Computed values

low-cristobalite SiO$_{2}$ (101) facet terminated by single silanols at 4.9/nm², C atom (in C13H17HfO; bonded to H, 2 C and Hf; one of 8 alike) of the adsorbed product of the step O-H* + Hf(MeCp)2Me(OMe) → O-Hf(MeCp)2(OMe)* + CH4, surface concentration Γ = 0.61 nm⁻² by HSE06 ΔSCF on r²SCAN+rVV10 geometries (remark: not checked against measurements; the product may have lower forms) => core-level C 1s binding-energy shift (relative to C bonded to H, 2 C and Hf in gaseous Hf(MeCp)2Me(OMe), 1.42, 1.42 and 2.50 Å from its heavy neighbours) 0.37 eV